Compound; Symmetry; Case; Functional; Remark; CQ(⁷⁵As) [MHz]; η_EFG; net spin within the atom's Voronoi cell [electrons]; s-orbital spin population in the atom's PAW sphere [electrons]; p-orbital spin population in the atom's PAW sphere [electrons]; d contribution to the site's PAW-sphere spin magnetisation [electrons]
zinc-blende GaAs; F-43m; Zn on Ga's site next to a vacancy of As, charge -1, spin 1/2, about Cs symmetry, nucleus: As with 4 Ga at 2.44 to 2.49 Å, 2.49 Å from the atom with the most spin, mean of 2 alike; hybrid DFT (HSE06); this charge is never the stable one; 25.3; 0.41; 0.060; 0.006; 0.023; 0.002